Simulation summary

We ran RPA@r2SCAN on the Ta-Nb-V-Al compound TaNbV3Al in R3m and found that its ΔE_mix vs. R-3m Nb2V3Al and R-3m Ta2V3Al is 0.098 meV atom⁻¹.